Crystal, Functional, Remark, Clamped-ion inverse interface capacitance [m²/F], Interface contribution to EOT (frozen ions) [Å]
"a-GeO₂/germanium(001) stack, slab 2 of 3", r²SCAN+rVV10, an idealized interface; not checked against measurements, 2.4, 0.8
"rhombohedral lanthanum aluminate (011̄2)/niobium(100) stack, which rearranged", r²SCAN+rVV10, an idealized interface; this method failed its lab check, 0.6, 0.2
cubic lanthanum aluminate (110) (distorted by relaxation)/rhodium(110) stack, r²SCAN+rVV10, an idealized interface; this method failed its lab check, 0.3, 0.1
"epitaxial SrTiO3 on Ge(001), with 0 added O atoms", r²SCAN+rVV10, an idealized interface; not checked against measurements, 9.7, 3.4
lanthanum yttrium oxide (100)/gold(110) stack, r²SCAN+rVV10, an idealized interface; this method failed its lab check, 0.9, 0.3
P-3m1 Mg(OH)2(0001) on Fm-3m Ni(111), r²SCAN+rVV10, an idealized interface; this method failed its lab check, 0.6, 0.2
cubic boron nitride (110)/iridium oxide (100) stack, r²SCAN+rVV10, an idealized interface; this method failed its lab check, -1.8, -0.6
cubic hafnium oxide (110) (distorted by relaxation)/FeCo(110) stack, r²SCAN+rVV10, an idealized interface; this method failed its lab check, -0.5, -0.2
cubic carbon(111)/tungsten mononitride (0001) stack, r²SCAN+rVV10, an idealized interface; this method failed its lab check, -3.0, -1.0
cubic zirconia(110) (distorted by relaxation)/nickel monoaluminide (110) stack, r²SCAN+rVV10, an idealized interface; this method failed its lab check, 0.1, 0.0
P21 HfZrO4(10-2) on P4/mmm TiAl(101), r²SCAN+rVV10, an idealized interface; this method failed its lab check, -1.2, -0.4
barium fluoride (111)/tungsten mononitride (0001) stack, r²SCAN+rVV10, an idealized interface; this method failed its lab check, -1.9, -0.7